Calculated properties

Crystal, Case, Theory, Remark, Nearest nonbonded approach of adsorbate F to surface Ni [Å], Largest change in d(S–F) from the free to the adsorbed molecule [Å]
"SF6 on clean NiSi(010) (Pnma setting, b the shortest axis)", "molecular adsorption, coverage 0.89 nm⁻²", r2SCAN+rVV10, "the thin slab distorts; the surface is metastable, as it has a lower form; at best metastable, as a reacted form is lower in r2SCAN+rVV10", 2.95, 0.007